With LAK ΔSCF on r2SCAN geometries, we obtain for an O atom (of a hydroxyl; neighbours Ga at 1.95 Å (which has 4 O), Ga at 2.17 Å (5 O), Zn at 2.20 Å (5 O); H at 0.976 Å; 0.98 Å from the defect) at interstitial H (charge +1; as a hydroxyl; nearest metals Ga at 2.4 Å, Ga at 2.6 Å, Zn at 2.6 Å, Zn at 2.9 Å and Ga at 3.0 Å) in a-InGaZnO₄ at a low density of 5.53 g/cm³ (remark: a learned potential made the glass; without the cell's charged background, about 0.2 eV higher per unit of positive charge) a ΔEB(O 1s) with respect to the pristine-film O average of 2.25 eV.